Simulation summary

Hf2MoWS4Te4 (Cm) by r2SCAN+D3(BJ) (remark: doubtful: it includes the strain energy of another functional's geometry) → mixing energy relative to HfMoS2Te2 and HfWS2Te2 in the P3m1 structure -2.053 meV atom⁻¹